First-principles data

the ligand-exchange pathway from SnCl<sub>2</sub> + Al(C<sub>2</sub>H<sub>5</sub>)<sub>3</sub> to Sn(C<sub>2</sub>H<sub>5</sub>)Cl + Al(C<sub>2</sub>H<sub>5</sub>)<sub>2</sub>Cl in the gas phase was studied in ωB97X-D3(BJ), where its transition-state entropy at 298 K and 1 bar (relative to the separated reactants, singlet path, step 2 of 2) equals -195.8 J/(mol K) and its zero-point contribution to the transition-state enthalpy (relative to the separated reactants, singlet path, step 2 of 2) equals 6.5 kJ/mol. the protolytic elimination of CH<sub>3</sub>CHCH<sub>2</sub> from Mo(CH<sub>2</sub>CHCH<sub>2</sub>)<sub>4</sub> + HI to form Mo(CH<sub>2</sub>CHCH<sub>2</sub>)<sub>3</sub>I in the gas phase was studied in ωB97X-D3(BJ), where its transition-state entropy at 298 K and 1 bar (relative to the separated reactants, singlet path, step 2 of 2) equals -120.2 J/(mol K) and its zero-point contribution to the transition-state enthalpy (relative to the separated reactants, singlet path, step 2 of 2) equals 11.4 kJ/mol. Within ωB97X-D3(BJ), the gas-phase insertion AlF3 + GeH2 → Al(GeH2F)F2 is found to have a transition-state entropy at 298 K and 1 bar (relative to the separated reactants, singlet path, step 2 of 2) of -148.9 J/(mol K) and a zero-point contribution to the transition-state enthalpy (relative to the separated reactants, singlet path, step 2 of 2) of 12.4 kJ/mol. Within ωB97X-D3(BJ), the gas-phase ligand exchange Ta(N(CH<sub>3</sub>)<sub>2</sub>)5 + SiH<sub>2</sub>Cl<sub>2</sub> → Ta(N(CH<sub>3</sub>)<sub>2</sub>)4Cl + SiH<sub>2</sub>ClN(CH<sub>3</sub>)<sub>2</sub> is found to have a transition-state entropy at 298 K and 1 bar (relative to the separated reactants, singlet path, step 1 of 2) of -205.8 J/(mol K) and a zero-point contribution to the transition-state enthalpy (relative to the separated reactants, singlet path, step 1 of 2) of 10.1 kJ/mol. Within ωB97X-D3(BJ), the gas-phase silylation reaction Pt(CH<sub>3</sub>)<sub>2</sub>(CO)<sub>2</sub> + Si<sub>2</sub>H<sub>6</sub> → Pt(SiH<sub>3</sub>)(CH<sub>3</sub>)(CO)<sub>2</sub> + SiH<sub>3</sub>CH<sub>3</sub> is found to have a transition-state entropy at 298 K and 1 bar (relative to the separated reactants, singlet path, step 2 of 2) of -183.0 J/(mol K) and a zero-point contribution to the transition-state enthalpy (relative to the separated reactants, singlet path, step 2 of 2) of 9.1 kJ/mol. the ligand-exchange pathway from MoO<sub>2</sub>I<sub>2</sub> + BCl<sub>3</sub> to MoO<sub>2</sub>ClI + BCl<sub>2</sub>I in the gas phase was studied in ωB97X-D3(BJ), where its transition-state entropy at 298 K and 1 bar (relative to the separated reactants, singlet path, step 1 of 2) equals -172.7 J/(mol K) and its zero-point contribution to the transition-state enthalpy (relative to the separated reactants, singlet path, step 1 of 2) equals 0.5 kJ/mol. Within ωB97X-D3(BJ), the ligand-exchange pathway from NbI<sub>5</sub> + TiCl<sub>4</sub> to NbClI<sub>4</sub> + TiCl<sub>3</sub>I in the gas phase is found to have a transition-state entropy at 298 K and 1 bar (relative to the separated reactants, singlet path, step 1 of 2) of -170.6 J/(mol K) and a zero-point contribution to the transition-state enthalpy (relative to the separated reactants, singlet path, step 1 of 2) of 1.3 kJ/mol. Within ωB97X-D3(BJ), the gas-phase reaction Ru(cyclo[CHCHCHCHN])(EtCp) + SiH(OSiH3)3 → RuH(cyclo[CHCHCHCHN]) + Si(OSiH3)3(cyclo[C(CH2CH3)CHCHCHCH]) (second reactant: a molecular model of a hydride; surface modeled: silica) is found to have a transition-state entropy at 298 K and 1 bar (relative to the separated reactants, singlet path, step 2 of 2) of -227.2 J/(mol K) and a zero-point contribution to the transition-state enthalpy (relative to the separated reactants, singlet path, step 2 of 2) of 2.5 kJ/mol. the ligand-exchange pathway from IrHF<sub>5</sub> + AlH<sub>3</sub> to IrH<sub>2</sub>F<sub>4</sub> + AlH<sub>2</sub>F in the gas phase was studied in ωB97X-D3(BJ), where its transition-state entropy at 298 K and 1 bar (relative to the separated reactants, quartet path, step 1 of 2) equals -137.1 J/(mol K) and its zero-point contribution to the transition-state enthalpy (relative to the separated reactants, quartet path, step 1 of 2) equals -2.1 kJ/mol. Within ωB97X-D3(BJ), the ligand-exchange pathway from HfCl<sub>4</sub> + SiF<sub>4</sub> to HfCl<sub>3</sub>F + SiClF<sub>3</sub> in the gas phase is found to have a transition-state entropy at 298 K and 1 bar (relative to the separated reactants, singlet path) of -152.2 J/(mol K) and a zero-point contribution to the transition-state enthalpy (relative to the separated reactants, singlet path) of 1.9 kJ/mol. the ligand-exchange pathway from MoO<sub>2</sub>(CH<sub>3</sub>)Cl + Al(CH<sub>3</sub>)<sub>3</sub> to MoO<sub>2</sub>(CH<sub>3</sub>)<sub>2</sub> + Al(CH<sub>3</sub>)<sub>2</sub>Cl in the gas phase was studied in ωB97X-D3(BJ), where its transition-state entropy at 298 K and 1 bar (relative to the separated reactants, singlet path) equals -185.9 J/(mol K) and its zero-point contribution to the transition-state enthalpy (relative to the separated reactants, singlet path) equals 7.6 kJ/mol. the gas-phase ligand exchange RhF6 + Ga(CH3)3 → Rh(CH3)F5 + Ga(CH3)2F was studied in ωB97X-D3(BJ), where its transition-state entropy at 298 K and 1 bar (relative to the separated reactants, quartet path, step 1 of 2) equals -142.6 J/(mol K) and its zero-point contribution to the transition-state enthalpy (relative to the separated reactants, quartet path, step 1 of 2) equals -2.0 kJ/mol.